Relaxed structures from a DFT study of a recoiling N atom in BN (F-43m); bonded to 4 B, 184-atom cell at 0 K, 33° from pointing at a bonded neighbour, on a line that passes 0.1 Å from the N atom 2.5 Å ahead

They can include metastable forms, forms that only their symmetry keeps from distorting, and reference structures, such as a clean host or a free molecule. Many lattices were held, and may come from another functional. Learned potentials proposed many of the starting structures, and made any amorphous part.

A supercell after a recoil (92 B and 92 N atoms), relaxed in r2SCAN:
184
Lattice="-9.0221 3.6089 5.4133 1.8044 1.8044 10.8266 0 10.8266 3.6089" pbc="T T T"
B 0.017 1.847 1.879
N -0.848 0.953 2.73
N -2.633 2.77 2.711
N -0.828 4.569 2.712
B -1.755 1.871 3.633
B -3.538 3.682 3.608
B -1.726 5.485 3.597
B 0.076 7.284 3.602
B 0.024 3.666 3.663
N -4.306 6.431 4.373
N -4.449 2.784 4.514
N -0.867 2.771 4.547
N -6.231 4.56 4.459
N -2.64 4.584 4.508
N -0.83 6.385 4.505
N -2.604 8.209 4.486
N -0.823 9.998 4.519
B -6.953 5.682 5.168
B -5.152 7.473 5.189
B 0.053 1.867 5.437
B -8.963 3.662 5.446
B -5.362 3.703 5.413
B -1.756 3.683 5.426
B -3.543 5.518 5.388
B 0.064 5.484 5.416
B -1.733 7.292 5.403
B -3.505 9.124 5.396
B 0.062 9.08 5.42
B -1.735 10.895 5.422
N -6.069 6.604 5.611
N -2.654 2.787 6.321
N -4.481 4.607 6.317
N -0.842 4.585 6.317
N -2.641 6.39 6.307
N -4.399 8.227 6.284
N -0.837 8.184 6.317
N -6.235 9.987 6.309
N -2.626 10.003 6.315
N -4.437 11.798 6.317
N -6.509 6.107 6.745
B -3.557 3.695 7.211
B 0.066 3.683 7.215
B -1.742 5.486 7.215
B -3.552 7.279 7.2
B 0.066 7.281 7.22
B -8.933 9.071 7.21
B -5.351 9.075 7.201
B -1.741 9.084 7.221
B -7.142 10.89 7.215
B -3.545 10.893 7.22
B 0.053 10.878 7.244
B -5.344 12.703 7.217
B -7.176 3.622 7.289
B -5.395 5.383 7.357
B -7.243 7.224 7.361
N -0.826 2.782 8.12
N -2.641 4.586 8.117
N 0.968 4.58 8.11
N -4.455 6.369 8.138
N -0.834 6.382 8.12
N -6.257 8.169 8.138
N -2.646 8.18 8.118
N -8.043 9.984 8.117
N -4.449 9.984 8.118
N -0.842 9.982 8.132
N -6.247 11.801 8.121
N -2.65 11.795 8.13
N -6.283 4.488 8.225
N -8.14 6.347 8.229
B -1.729 3.684 9.018
B -3.538 5.479 9.029
B 0.075 5.479 9.02
B -5.349 7.276 9.034
B -1.737 7.281 9.02
B -7.149 9.085 9.029
B -3.546 9.084 9.019
B 0.068 9.081 9.029
B -5.35 10.894 9.019
B -1.744 10.892 9.03
B -7.154 12.707 9.025
B -3.553 12.708 9.026
B -5.355 3.635 9.071
B -7.182 5.447 9.09
N 0.998 2.779 9.945
N -4.441 4.569 9.936
N -0.82 4.578 9.924
N -6.255 6.372 9.942
N -2.631 6.378 9.927
N 0.985 6.374 9.924
N -8.06 8.186 9.938
N -4.442 8.183 9.927
N -0.828 8.18 9.923
N -6.249 9.993 9.926
N -2.64 9.991 9.921
N 0.975 9.982 9.933
N -8.053 11.797 9.924
N -4.453 11.807 9.92
N -0.839 11.796 9.933
N -6.282 13.63 9.929
N -8.072 4.557 9.964
B -3.531 3.675 10.825
B 0.087 3.674 10.83
B -5.343 5.475 10.836
B -1.724 5.475 10.824
B -7.154 7.284 10.835
B -3.533 7.284 10.824
B 0.086 7.275 10.819
B -5.343 9.092 10.823
B -1.726 9.089 10.818
B -7.153 10.896 10.824
B -3.539 10.902 10.818
B 0.075 10.893 10.826
B -5.353 12.712 10.828
B -1.738 12.708 10.825
N -0.819 2.781 11.729
N 1.004 4.544 11.736
N -6.244 4.572 11.734
N -2.628 4.575 11.726
N -8.055 6.383 11.734
N -4.436 6.382 11.727
N -0.811 6.37 11.72
N -6.245 8.19 11.727
N -2.622 8.188 11.716
N 0.999 8.176 11.715
N -8.054 9.995 11.727
N -4.436 10.002 11.715
N -0.814 9.995 11.712
N -6.253 11.806 11.721
N -2.63 11.811 11.712
N 0.982 11.801 11.729
N -8.072 13.582 11.749
N -4.449 13.614 11.722
B -1.728 3.676 12.632
B -7.144 5.483 12.631
B -3.53 5.479 12.622
B 0.082 5.472 12.638
B -5.336 7.291 12.624
B -1.706 7.284 12.609
B -7.149 9.095 12.622
B -3.518 9.106 12.608
B 0.104 9.087 12.603
B -5.337 10.913 12.609
B -1.716 10.908 12.603
B -3.533 12.723 12.604
B 0.082 12.701 12.63
B -7.152 12.681 12.65
N -4.437 4.575 13.526
N -6.241 6.385 13.525
N -2.613 6.382 13.506
N -4.421 8.204 13.509
N -0.779 8.193 13.481
N -6.243 10.011 13.505
N -2.601 10.022 13.48
N 0.991 9.998 13.522
N -8.053 11.788 13.54
N -4.429 11.842 13.482
N -0.814 11.809 13.521
N -2.626 13.613 13.522
N -6.251 13.573 13.564
B -3.512 10.971 14.349
B -5.338 5.482 14.424
B -7.148 7.289 14.422
B -3.482 7.309 14.383
B -5.318 9.144 14.382
B -1.655 9.11 14.352
B -7.141 10.889 14.436
B 0.087 10.904 14.423
B -5.337 12.691 14.438
B -1.716 12.717 14.424
B -7.153 14.487 14.458
N -4.386 10.127 15.192
N -6.271 8.2 15.28
N -6.234 11.786 15.339
N -2.61 11.828 15.313
N -4.433 13.597 15.336
B -7.122 9.069 16.241
B -5.303 10.884 16.217
B -7.133 12.689 16.238
B -3.526 12.702 16.232
B -5.335 14.498 16.239
N -6.217 9.946 17.149
N -6.235 13.601 17.144
B -7.14 14.509 18.044
N -6.238 15.428 18.967
